First-principles data

formula & space group & case & functional & remark & top zone-centre optical mode [cm-1] \\
\hline
ordered Zr0.5Ti0.25Hf0.25N & I4/mmm & - & DFT-PBEsol & without LO-TO splitting & 559 \\
cubic TiS2 & Fd-3m & shear strain of +2.25% between the [110] and [001] directions & GFN1-xTB (tight binding) & without LO-TO splitting & 336 \\
YZrTi2P2 & I4mm & - & PET-OMat-S (machine-learned potential) & without LO-TO splitting & 327 \\
NbPd2 & Immm & - & PET-OMat-S (machine-learned potential) & without LO-TO splitting & 186 \\
Sc4AsTe3 & Cmmm & - & DFT-PBEsol & without LO-TO splitting & 253 \\
NaYIn2Br6 & R3 & +1.8% shear strain between [0001] and [11-20] & DFT-PBEsol & without LO-TO splitting & 188 \\
AgLiHgSiS4 & I-4 & - & SevenNet-l3i5 (machine-learned potential) & without LO-TO splitting & 492 \\
Nb2Ta & C2/m & - & DFT-r2SCAN & without LO-TO splitting & 191 \\